Simulation summary

LAK on r2SCAN geometries gives an O atom (neighbours Zn at 1.91 Å (which has 3 O), Zn at 1.97 Å (4 O), Zn at 2.01 Å (4 O), Zn at 2.03 Å (3 O); 2.7 Å from the defect) at an O vacancy (charge +1; the missing O was bonded to 4 Zn; nearest metals Zn at 1.9 Å, Zn at 2.1 Å, Zn at 2.3 Å, Zn at 3.1 Å and In at 3.5 Å) in amorphous mixed oxide of indium, gallium and zinc in the atomic proportions 1:1:4 (remark: not checked against measurements; a learned potential made the glass; this form is never the stable one in HSE06) an isotropic ¹⁷O hyperfine coupling of -94.0 MHz, a principal ¹⁷O hyperfine value (smallest in size) of -78.0 MHz, a principal ¹⁷O hyperfine value (middle in size) of -78.0 MHz and a principal ¹⁷O hyperfine value (largest in size) of -126 MHz. HSE06 on r2SCAN geometries gives an O atom (neighbours Ga at 1.80 Å (which has 3 O), Zn at 1.94 Å (5 O), In at 2.11 Å (6 O); 2.75 Å from the defect) at an O vacancy (charge +1; the missing O was bonded to 1 In, 1 Ga and 2 Zn; nearest metals Ga at 1.8 Å, Zn at 2.1 Å, In at 2.3 Å, Zn at 2.7 Å and Ga at 3.5 Å) in amorphous InGaZnO4 generated with a cooling rate of 270 K/ps (remark: not checked against measurements; a learned potential made the glass; it may ionize in a larger cell; this form is never the stable one in HSE06) an isotropic ¹⁷O hyperfine coupling of -45.5 MHz, a principal ¹⁷O hyperfine value (smallest in size) of -30.7 MHz, a principal ¹⁷O hyperfine value (middle in size) of -31.0 MHz and a principal ¹⁷O hyperfine value (largest in size) of -74.7 MHz. r2SCAN meta-GGA predicts that an O atom (neighbours In at 2.12 Å (which has 6 O), In at 2.15 Å (4 O), In at 2.16 Å (5 O), In at 2.27 Å (6 O); 2.86 Å from the defect) at an O vacancy (charge +1; the missing O was bonded to 2 In and 1 Zn; nearest metals In at 2.0 Å, Zn at 2.1 Å, In at 2.2 Å, Ga at 3.5 Å and In at 3.5 Å) in amorphous mixed oxide of indium, gallium and zinc in the atomic proportions 4:2:3 (remark: not checked against measurements; a learned potential made the glass; it may ionize in a larger cell; this form is never the stable one in HSE06) has an isotropic ¹⁷O hyperfine coupling of -57.4 MHz, a principal ¹⁷O hyperfine value (smallest in size) of -51.3 MHz, a principal ¹⁷O hyperfine value (middle in size) of -51.5 MHz and a principal ¹⁷O hyperfine value (largest in size) of -69.5 MHz. HSE06 on r2SCAN geometries gives an O atom (neighbours Ga at 1.86 Å (which has 4 O), Ga at 1.95 Å (5 O), Ga at 2.15 Å (5 O); 2.62 Å from the defect) at an O vacancy holding one H (charge 0; as H on metal; the missing O was bonded to 3 Ga; nearest metals Ga at 1.2 Å, Ga at 1.8 Å, Ga at 2.5 Å, Ga at 3.1 Å and Ga at 3.2 Å) in a-Ga2O3 (remark: not checked against measurements; a learned potential made the glass; this form is never the stable one in HSE06) an isotropic ¹⁷O hyperfine coupling of -46.7 MHz, a principal ¹⁷O hyperfine value (smallest in size) of -31.9 MHz, a principal ¹⁷O hyperfine value (middle in size) of -32.3 MHz and a principal ¹⁷O hyperfine value (largest in size) of -75.8 MHz. HSE06 on r2SCAN geometries predicts that an O atom (neighbours Ga at 1.89 Å (which has 4 O), In at 2.19 Å (4 O), In at 2.20 Å (6 O), In at 2.57 Å (5 O); 3.39 Å from the defect) at an O vacancy (charge +1; the missing O was bonded to 1 In, 1 Ga and 2 Zn; nearest metals Ga at 1.8 Å, In at 2.0 Å, Zn at 2.6 Å, Zn at 2.8 Å and Zn at 2.9 Å) in amorphous In-Ga-Zn oxide (In:Ga:Zn = 3:1:2) (remark: not checked against measurements; a learned potential made the glass; the structure isn't a minimum in HSE06; this form is never the stable one in HSE06) has an isotropic ¹⁷O hyperfine coupling of -47.3 MHz, a principal ¹⁷O hyperfine value (smallest in size) of -35.2 MHz, a principal ¹⁷O hyperfine value (middle in size) of -35.4 MHz and a principal ¹⁷O hyperfine value (largest in size) of -71.2 MHz. r2SCAN meta-GGA gives an O atom (neighbours Ga at 1.80 Å (which has 4 O), Zn at 1.90 Å (4 O), Ga at 1.98 Å (5 O); 2.53 Å from the defect) at an O vacancy (charge +1; the missing O was bonded to 3 Ga; nearest metals Ga at 1.5 Å, Ga at 2.0 Å, Ga at 2.9 Å, Zn at 3.4 Å and Ga at 3.5 Å) in non-crystalline Ga-Zn oxide of metal composition Ga:Zn = 2:1 (remark: not checked against measurements; a learned potential made the glass; this form is never the stable one in HSE06) an isotropic ¹⁷O hyperfine coupling of -26.6 MHz, a principal ¹⁷O hyperfine value (smallest in size) of -18.3 MHz, a principal ¹⁷O hyperfine value (middle in size) of -18.5 MHz and a principal ¹⁷O hyperfine value (largest in size) of -43.1 MHz. r2SCAN meta-GGA predicts that an O atom (neighbours Zn at 1.89 Å (which has 4 O), Zn at 2.03 Å (4 O), Zn at 2.10 Å (5 O), Zn at 2.10 Å (4 O); 2.77 Å from the defect) at interstitial H (charge 0; as H on metal; nearest metals Zn at 1.7 Å, Zn at 1.7 Å, Zn at 2.5 Å, Zn at 2.9 Å and Zn at 3.0 Å) in non-crystalline In-Zn oxide of metal composition In:Zn = 1:5 (remark: a learned potential made the glass; the structure isn't a minimum in HSE06; this form is never the stable one in HSE06) has an isotropic ¹⁷O hyperfine coupling of -26.6 MHz, a principal ¹⁷O hyperfine value (smallest in size) of -0.5 MHz, a principal ¹⁷O hyperfine value (middle in size) of -1.1 MHz and a principal ¹⁷O hyperfine value (largest in size) of -78.1 MHz. r2SCAN meta-GGA gives an O atom (neighbours Ga at 1.84 Å (which has 3 O), Zn at 1.89 Å (4 O), Zn at 2.01 Å (4 O), Zn at 2.41 Å (4 O); 2.44 Å from the defect) at an O vacancy (charge +1; the missing O was bonded to 1 Ga and 3 Zn; nearest metals Ga at 1.7 Å, Zn at 1.9 Å, Zn at 2.2 Å, Zn at 2.7 Å and Zn at 3.3 Å) in non-crystalline Ga-Zn oxide of metal composition Ga:Zn = 1:5 (remark: not checked against measurements; a learned potential made the glass; the structure isn't a minimum in HSE06; this form is never the stable one in HSE06) an isotropic ¹⁷O hyperfine coupling of -25.6 MHz, a principal ¹⁷O hyperfine value (smallest in size) of -13.1 MHz, a principal ¹⁷O hyperfine value (middle in size) of -13.3 MHz and a principal ¹⁷O hyperfine value (largest in size) of -50.4 MHz. r2SCAN meta-GGA gives an O atom (neighbours Ga at 1.89 Å (which has 3 O), Zn at 1.99 Å (4 O), Zn at 2.02 Å (4 O), Zn at 2.11 Å (4 O); 3.04 Å from the defect) at an O vacancy (charge +1; the missing O was bonded to 1 In, 1 Ga and 1 Zn; nearest metals Ga at 1.8 Å, Zn at 2.1 Å, In at 2.4 Å, Zn at 3.3 Å and Zn at 3.8 Å) in amorphous mixed oxide of indium, gallium and zinc in the atomic proportions 5:1:6 (remark: not checked against measurements; a learned potential made the glass; it may ionize in a larger cell; this form is never the stable one in HSE06) an isotropic ¹⁷O hyperfine coupling of -67.4 MHz, a principal ¹⁷O hyperfine value (smallest in size) of -55.8 MHz, a principal ¹⁷O hyperfine value (middle in size) of -56.1 MHz and a principal ¹⁷O hyperfine value (largest in size) of -90.3 MHz. r2SCAN meta-GGA predicts that an O atom (neighbours Ga at 1.82 Å (which has 3 O), In at 2.13 Å (6 O), In at 2.13 Å (5 O); 2.86 Å from the defect) at an O vacancy (charge +1; the missing O was bonded to 2 In and 1 Ga; nearest metals Ga at 1.7 Å, In at 2.0 Å, In at 2.3 Å, Ga at 3.4 Å and Ga at 3.4 Å) in amorphous In-Ga oxide (In:Ga = 1:2) (remark: not checked against measurements; a learned potential made the glass; this form is never the stable one in HSE06) has an isotropic ¹⁷O hyperfine coupling of -55.4 MHz, a principal ¹⁷O hyperfine value (smallest in size) of -43.7 MHz, a principal ¹⁷O hyperfine value (middle in size) of -44.3 MHz and a principal ¹⁷O hyperfine value (largest in size) of -78.1 MHz. HSE06 on r2SCAN geometries predicts that an O atom (neighbours Zn at 1.95 Å (which has 4 O), Zn at 1.95 Å (3 O), Zn at 2.07 Å (4 O), In at 2.09 Å (5 O); 2.42 Å from the defect) at interstitial H (charge 0; as H on metal; nearest metals Zn at 1.7 Å, Zn at 1.8 Å, In at 2.8 Å, Zn at 2.9 Å and Zn at 3.3 Å) in amorphous In-Zn oxide (In:Zn = 1:2) (remark: a learned potential made the glass; the structure isn't a minimum in HSE06; this form is never the stable one in HSE06) has an isotropic ¹⁷O hyperfine coupling of -17.8 MHz, a principal ¹⁷O hyperfine value (smallest in size) of -0.2 MHz, a principal ¹⁷O hyperfine value (middle in size) of -0.7 MHz and a principal ¹⁷O hyperfine value (largest in size) of -52.4 MHz. HSE06 on r2SCAN geometries gives an O atom (neighbours Ga at 1.90 Å (which has 3 O), Ga at 1.91 Å (4 O), Ga at 1.97 Å (4 O); 2.18 Å from the defect) at an O vacancy (charge +1; the missing O was bonded to 3 Ga; nearest metals Ga at 1.9 Å, Ga at 1.9 Å, Ga at 2.1 Å, Ga at 3.5 Å and Ga at 3.6 Å) in amorphous In-Ga-Zn oxide (In:Ga:Zn = 1:3:2) (remark: not checked against measurements; a learned potential made the glass; this form is never the stable one in HSE06) an isotropic ¹⁷O hyperfine coupling of -93.0 MHz, a principal ¹⁷O hyperfine value (smallest in size) of -83.0 MHz, a principal ¹⁷O hyperfine value (middle in size) of -83.0 MHz and a principal ¹⁷O hyperfine value (largest in size) of -112 MHz.